Computed values

When In2AsP [P-4m2, tetragonal] is calculated with GGA-PBEsol, the cell parameter a is 4.232 angstrom and the c-axis lattice parameter is 17.94 angstrom.